DFT results

Formula; Space group; Case; Method; Remark; Result
Li2TlBiCl6; R-3; neutral Cl vacancy, 30-atom cell, from the pure elements; PBEsol; -; defect formation enthalpy ΔH_f 2.85 eV
SrRuPF; P4/nmm; (100) surface, 4.0 Å film; r2SCAN+SOC; doubtful: it includes the strain energy of another functional's geometry; E_surf 1.25 J/m^2
Na2AlScTeSe3; C2/m; -; HSE06; -; calculated band gap 1.35 eV
triclinic CaSi2O5; -; B_Si defect (site 2 of 5), 1 out of 8; r²SCAN; -; "net magnetic moment of the simulation cell (spin only) 1 Bohr magnetons; highest spin magnetic moment among all atomic sites 0.638 Bohr magnetons"
ordered Cd0.25Hg0.75S0.5Se0.5; Amm2; -; PBEsol; -; incompressibility 56 GPa
Al3 Ca3 O14 Sb1 Si2; P321; F_O defect (next to 1 Al and 1 Si), 1 out of 42; r²SCAN; -; "net magnetic moment of the simulation cell (spin only) 1 Bohr magnetons; highest spin magnetic moment among all atomic sites 0.169 Bohr magnetons"
Al6 Cu2 Ru1 W1; Amm2; neutral Ru_Al defect (site 3 of 6), 30-atom cell, chemical potentials of the pure elements; optB88-vdW; doubtful: it includes the strain energy of another functional's geometry; defect formation enthalpy ΔH_f -0.59 eV
Mo1 Ti2; I4/mmm; Hf_Ti defect, 1 out of 18; BEEF-vdW; -; density of states within about 0.4 eV of the Fermi energy 1.520 states/eV per atom
Cu1 Ge1 Zr1 (001) surface; Pnma; t_film = 14.6 Å; HISS; doubtful: it includes the strain energy of another functional's geometry; E_surf 2.29 J/m^2
Os1 S4 W3; P-1; -; r²SCAN; -; incompressibility 154 GPa
Mn2Fe3Al4; P-3m1; -; r²SCAN; -; "density of states within about 0.2 eV of the Fermi energy 0.524 states/eV per atom; spin polarization near the Fermi level -12.95 %; highest spin magnetic moment among all atomic sites 3.103 Bohr magnetons"
Cu2SnCl6; -; neutral Sn vacancy in a sheet, 36-atom cell; r²SCAN; -; "net magnetic moment of the simulation cell (spin only) 4 Bohr magnetons; highest spin magnetic moment among all atomic sites 0.427 Bohr magnetons"
S2 V1; P4_2/mnm; -; r²SCAN; -; V/N 17.3 A^3/atom
Al6 Co1 Ni2 Ru3; I4/mmm; neutral V_Ni defect, 24 atoms per supercell; r²SCAN; -; "mean outward relaxation of the nearest neighbours around the defect -0.029 Å; maximum atomic displacement in the host lattice 0.035 Å"
ZrTi3N4; I4/mmm; (100) surface, 10.8 Å film; r2SCAN+rVV10; -; E_surf 1.71 J/m^2
Ti2In2N; R-3m; (10-11) surface, 8.1 Å film; HSE06; -; calculated band gap 0.00 eV